DFT results

Task: estimate the r2SCAN meta-GGA result for PtPdCa in Imma, no. 74.
Answer: absorptive part of the interband relative permittivity at 0.5 eV 56, absorptive part of the interband relative permittivity at 0.75 eV 37, absorptive part of the interband relative permittivity at 1 eV 25, absorptive part of the interband relative permittivity at 1.25 eV 31, absorptive part of the interband relative permittivity at 1.5 eV 33 and absorptive part of the interband relative permittivity at 2 eV 14